orthorhombic Cs₂HgI (Cmcm, #63) | r2SCAN (remark: doubtful) | density of states within about 0.2 eV of the Fermi energy 0.408 states/eV per atom
CdAlAsTe (R3m) | r2SCAN | heat of formation -0.47 eV atom⁻¹